Computed values

We ran GGA-PBE on a substitutional Sn impurity at the Si site ($\mathrm{Sn_{Si}}$) in orthorhombic WGeSi (Cmcm) (site fraction 1/12) and found that its D(E) averaged from about 0.4 eV below to about 0.4 eV above E$_{F}$ is 0.215 states/eV per atom.

We ran GGA-PBEsol on a substitutional Nb impurity at the Zr site ($\mathrm{Nb_{Zr}}$) in C15 ZrCo$_{2}$ (x_Nb = 12.5%) and found that its D(E) averaged from about 0.4 eV below to about 0.4 eV above E$_{F}$ is 1.269 states/eV per atom.

When Hf substituting for Ta (site 2 of 2) in Ta3Nb2 (C2/m) (1 in 15) is calculated with LDA, the D(E) averaged from about 0.4 eV below to about 0.4 eV above E$_{F}$ is 1.277 states/eV per atom.

When a substitutional Zn impurity at the Si site ($\mathrm{Zn_{Si}}$) (14-fold site) in orthorhombic TiNbSi$_{4}$ (F222) (x_Zn = 4.17%) is calculated with GGA-PBE, the D(E) averaged from about 0.4 eV below to about 0.4 eV above E$_{F}$ is 0.280 states/eV per atom.